DFT results

At the DFT (PBEsol) level, Al substituting for Ni at the Σ5 (210)[001] symmetric tilt grain boundary in NiAl with the CsCl structure (Γ = 1/0.73 nm⁻² (antisite atoms)) (remark: not checked against measurements) shows an energy change on moving the solute from a substitutional site in bulk NiAl to the most stable segregation site of -1.07 eV.